InGaZnO4 (amorphous), Zn atom (bonded to 4 O; 3.41 Å from the defect) at interstitial H (charge +1; as a hydroxyl; nearest metals Ga at 2.3 Å, Zn at 2.4 Å, Zn at 2.6 Å, In at 2.8 Å and In at 2.8 Å) | LAK on r2SCAN geometries (remark: such values missed their lab check; a learned potential made the glass; includes a lasting rearrangement of the glass) | ⁶⁷Zn quadrupole coupling constant (C_Q): -14.5 MHz